Calculated properties

At the mBJ level, RuGaF6 in R-3 shows a highest spin magnetic moment among all atomic sites of 0.906 μB.

At the DFT (r2SCAN) level, Li4IrO4 in I4/m (remark: not the ground state) shows a highest spin magnetic moment among all atomic sites of 1.470 μB.

According to rVV10, a two-dimensional (2D) nanosheet of monoclinic VPt3S4Se4 in No. 6 (2 layers) has a highest spin magnetic moment among all atomic sites of 1.115 μB.

At the r2SCAN+rVV10 level, rhombohedral KCrSeTe in No. 160 shows a highest spin magnetic moment among all atomic sites of 3.216 μB.

According to r2SCAN+rVV10, the (010) surface plane of double perovskite La2NiTiO6 (5.5 Å film) has a highest spin magnetic moment among all atomic sites of 1.607 μB.

At the DFT (r2SCAN) level, triclinic CuTaVO6 in No. 1 (remark: not the ground state) shows a highest spin magnetic moment among all atomic sites of 0.660 μB.

At the DFT (r2SCAN) level, the (001) surface plane of monoclinic NdP5 in No. 11 (5.2 Å film) shows a highest spin magnetic moment among all atomic sites of 2.837 μB.

According to r2SCAN+rVV10, rhombohedral K3NaFeCl6 in No. 167 has a highest spin magnetic moment among all atomic sites of 3.625 μB.

According to AM05, Hf incorporated on the Mg sublattice (HfMg) in antifluorite Mg2Ge (1 in 16) has a highest spin magnetic moment among all atomic sites of 0.000 μB.

At the DFT (r2SCAN) level, the (10-11) surface plane of trigonal YCr2O6 in No. 162 (12.7 Å film) shows a highest spin magnetic moment among all atomic sites of 1.778 μB.

At the HSE12s level, Li2NiO2 in P-3m1 shows a highest spin magnetic moment among all atomic sites of 1.755 μB.

According to AK13, a neutral Sn antisite on the Se site (SnSe) (site 5 of 5) in trigonal Zr2Sn2S3Se5 in No. 156 (36-atom cell) has a highest spin magnetic moment among all atomic sites of 0.819 μB.

At the rVV10 level, orthorhombic CuSiO3 in No. 51 (remark: not the ground state) shows a highest spin magnetic moment among all atomic sites of 0.665 μB.

According to DD-PBE0, a neutral P vacancy (site 3 of 4) in In3Al3P4As2 in P3m1 (36-atom cell) has a highest spin magnetic moment among all atomic sites of 0.073 μB.

According to r2SCAN+SOC, a neutral Li antisite on the Sb site (LiSb) in cubic NaLi2Sb in No. 225 (32-atom cell) has a highest spin magnetic moment among all atomic sites of 0.017 μB.

According to PBEsol+U, orthorhombic Cs2InCrI3Cl3 in No. 42 has a highest spin magnetic moment among all atomic sites of 2.987 μB.